Calculated properties

Calculations on NaAlS2 in R3m with PBEsol yield a bulk modulus of 63 GPa.